zinc-blende GaAs [F-43m, no. 216], C(As)–Ga(As) pair by r2SCAN -> lowest energy found relative to the nearest pair (charge -3, 5.67 Å apart) -0.06 eV
indium gallium zinc oxide (InGaZnO4) [P2/m, no. 10], Si(Ga)–Si(Ga) pair, chemically ordered alloy by r2SCAN -> lowest energy found relative to the nearest pair (charge +2, 4.51 Å apart) 0.53 eV, lowest energy found relative to the nearest pair (charge +2, 4.61 Å apart) 0.41 eV
diamond cubic Si [Fd-3m, no. 227], N(Si)–Zn(Si) pair by r2SCAN -> lowest energy found relative to the nearest pair (charge -1, 3.85 Å apart) 1.37 eV, lowest energy found relative to the nearest pair (charge -1, 4.52 Å apart) 1.68 eV, lowest energy found relative to the nearest pair (charge -1, 5.45 Å apart) 1.70 eV
wurtzite GaN [P63mc], Mg on Ga's site next to P on N's site by r2SCAN (remark: Mg_Ga–P_N can rearrange into a lower defect) -> lowest energy found relative to the nearest pair (charge -1, 3.23 Å apart) -0.50 eV, lowest energy found relative to the nearest pair (charge -1, 3.73 Å apart) -0.36 eV, lowest energy found relative to the nearest pair (charge -1, 3.74 Å apart) -0.33 eV, lowest energy found relative to the nearest pair (charge -1, 4.54 Å apart) -0.28 eV